Calculated properties

[DFT (r2SCAN)] orthorhombic BaAu2O4 (Fmmm): net magnetization = 0.00 μ_B/atom
[r2SCAN+rVV10] tetragonal GaSi6P (I-4): net magnetization = 0.00 μ_B/atom
[DFT (r2SCAN)] tetragonal K2NaAgTe2 (P-4m2): net magnetization = 0.00 μ_B/atom
[r2SCAN+rVV10] cubic CsNa2P (Fm-3m): net magnetization = 0.00 μ_B/atom
[DFT (r2SCAN)] orthorhombic LaCdAl2 (Cmcm): net magnetization = 0.00 μ_B/atom
[r2SCAN+U+rVV10] triclinic TlMnF4 (P-1) (remark: the magnetic order is undecided): net magnetization = 0.00 μ_B/atom
[DFT (r2SCAN)] tetragonal Sr4Fe3CrO8 (I4/mmm): net magnetization = 0.00 μ_B/atom
[r2SCAN+U+rVV10] triclinic TiSCl (P1): net magnetization = 0.00 μ_B/atom
[DFT (r2SCAN)] Li3Sc3As4 (R-3m): net magnetization = 0.00 μ_B/atom
[DFT (r2SCAN)] LaB3O6 (C2): net magnetization = 0.00 μ_B/atom
[DFT (PBE)] orthorhombic GdAu4Si2 (Cmmm): net magnetization = 0.00 μ_B/atom
[PBE0] orthorhombic CsHfF5 (Amm2): net magnetization = 0.00 μ_B/atom
[DFT (r2SCAN)] orthorhombic SrCa(CO3)2 (Pmc21): net magnetization = 0.00 μ_B/atom
[DFT (r2SCAN)] tetragonal YCo2Ga5 (P4/mmm): net magnetization = 0.00 μ_B/atom
[r2SCAN+rVV10] orthorhombic GdNiZnGa3 (Pmma): net magnetization = 0.00 μ_B/atom
[r2SCAN+U] orthorhombic MnGeO2(OH)2 (Fdd2): net magnetization = 0.00 μ_B/atom
[r2SCANh] trigonal Th2AsON (P3m1): net magnetization = 0.00 μ_B/atom
[DFT (r2SCAN)] monoclinic KGdGeTe4 (P21) (remark: the magnetic order is undecided): net magnetization = 0.00 μ_B/atom
[r2SCAN+rVV10] hexagonal KPtSb (P63/mmc): net magnetization = 0.00 μ_B/atom
[r2SCAN+U] Fe2AlMoO6 (P1): net magnetization = 0.70 μ_B/atom
[DFT (r2SCAN)] rhombohedral Ce2W9O27 (R-3) (remark: the magnetic order is undecided): net magnetization = 0.04 μ_B/atom
[r2SCAN+U+rVV10] tetragonal Ra2CrWO6 (I4/mmm): net magnetization = 0.00 μ_B/atom
[r2SCAN+rVV10] orthorhombic NaC9 (Cmmm): net magnetization = 0.00 μ_B/atom
[DFT (r2SCAN)] orthorhombic Li2NiO3 (Immm) (remark: the magnetic order is undecided): net magnetization = 0.00 μ_B/atom
[DFT (r2SCAN)] tetragonal Rb2LiScSb2 (P-4m2): net magnetization = 0.00 μ_B/atom
[DFT (r2SCAN)] Be2Ti2N3 (R-3m): net magnetization = 0.00 μ_B/atom
[r2SCAN+U] CrVWO6 (P42nm): net magnetization = 0.00 μ_B/atom
[vdW-DF3-opt2] tetragonal InSe (I-42d): net magnetization = 0.00 μ_B/atom
[DFT (r2SCAN)] orthorhombic MgCO3 (Pnma): net magnetization = 0.00 μ_B/atom
[DFT (PBEsol)] rhombohedral Tl2O (R-3m): net magnetization = 0.00 μ_B/atom
[DFT (r2SCAN)] Zn2PdO3 (P2/m): net magnetization = 0.00 μ_B/atom
[DFT (r2SCAN)] hexagonal LiLaAs (P63/mmc): net magnetization = 0.23 μ_B/atom